At the SevenNet-l3i5 (machine-learned potential) level, TlSbF6 (R-3) shows a minimum optical phonon frequency ω_min at the Γ point (imaginary modes negative) of 29.62 1/cm.
According to LDA, tetragonal Ba3CaSe4 (P4/mmm, tetragonal) has a minimum optical phonon frequency ω_min at the Γ point (imaginary modes negative) of 38.35 1/cm.
At the PBEsol level, Gd2NBi (P4/nmm) shows a minimum optical phonon frequency ω_min at the Γ point (imaginary modes negative) of 43.93 1/cm.
According to r2SCAN, K2TaNbO6 (P4/mmm) has a minimum optical phonon frequency ω_min at the Γ point (imaginary modes negative) of -193.1 1/cm, an average high-frequency dielectric constant of 5.317, a directionally averaged long-wavelength refractive index of 2.306 and a double refraction (ne − no) of -0.004. When KTa0.5Nb0.5O3 (alloy) is measured, the refractive index is 2.275 (film, at 488 nm).
At the PET-MAD-S 1.6 (machine-learned potential) level, tetragonal Nb2AuAl (I4/mmm, tetragonal) shows a minimum optical phonon frequency ω_min at the Γ point (imaginary modes negative) of 106.5 1/cm.
According to PET-MAD-S 1.6 (machine-learned potential), trigonal PbHgZn2Te4 (P3m1, trigonal) has a minimum optical phonon frequency ω_min at the Γ point (imaginary modes negative) of 17.03 1/cm.
At the SevenNet-l3i5 (machine-learned potential) level, orthorhombic Ti6W5Co (Immm, orthorhombic) shows a minimum optical phonon frequency ω_min at the Γ point (imaginary modes negative) of 75.00 1/cm.
According to HSE06+D3, tetragonal CO2 (P4_2/mnm, tetragonal) (at 1.5 GPa) has a minimum optical phonon frequency ω_min at the Γ point (imaginary modes negative) of 107.0 1/cm.
According to PBEsol, trigonal LaGeNbO6 (P-31c, trigonal) has a minimum optical phonon frequency ω_min at the Γ point (imaginary modes negative) of 74.33 1/cm, an average high-frequency dielectric constant of 4.676, a directionally averaged long-wavelength refractive index of 2.163 and a double refraction (ne − no) of -0.170.
At the CHGNet 0.3.0 (machine-learned potential) level, Tl2CrF6 (P-3m1) shows a minimum optical phonon frequency ω_min at the Γ point (imaginary modes negative) of 23.30 1/cm.
According to PET-OMAD-S (machine-learned potential), tetragonal LaPt2Ga2 (P4/nmm, tetragonal) has a minimum optical phonon frequency ω_min at the Γ point (imaginary modes negative) of 45.15 1/cm.
At the r2SCAN level, orthorhombic NaEuAg2Cu2Ge4 (C222, orthorhombic) shows a minimum optical phonon frequency ω_min at the Γ point (imaginary modes negative) of 48.43 1/cm.
At the HSE12 level, ZnSc2O (R-3m) shows a minimum optical phonon frequency ω_min at the Γ point (imaginary modes negative) of 141.5 1/cm.
According to MACE-MPA-0 (machine-learned potential), monoclinic NaBa2Fe2N3 (C2/c, monoclinic) has a minimum optical phonon frequency ω_min at the Γ point (imaginary modes negative) of 60.13 1/cm.
At the PET-MAD-S 1.6+D3(BJ) (machine-learned potential) level, triclinic C28H24N2O4S4 (P-1, triclinic) (at 1 GPa) shows a minimum optical phonon frequency ω_min at the Γ point (imaginary modes negative) of 49.87 1/cm.
According to PET-OMat-S+D3(BJ) (machine-learned potential), triclinic C4H12F4O2Se2Sn2 (P-1, triclinic) (at 0.5 GPa) has a minimum optical phonon frequency ω_min at the Γ point (imaginary modes negative) of 54.16 1/cm.